Calculated properties

compound	symmetry	theory	energy of formation [eV per atom]
AlCaLa$_2$N	P4/mmm	r2SCAN+rVV10	-0.86
C19H15BrN2O	P-1	r2SCAN+rVV10	-0.04
AlCrMo	I4mm	r²SCAN	-0.09
BaMg2RhZn	P4/mmm	r²SCAN	-0.29
Y2CrZnAs2O2	P-4m2	r²SCAN	-2.01
C$_7$H$_9$NO$_2$	P-1	r2SCAN+rVV10	-0.26
As$_7$Pd$_{12}$Y$_2$	P-3	r²SCAN	-0.64
Cl$_4$In$_3$K	P2/c	r2SCAN+rVV10	-1.29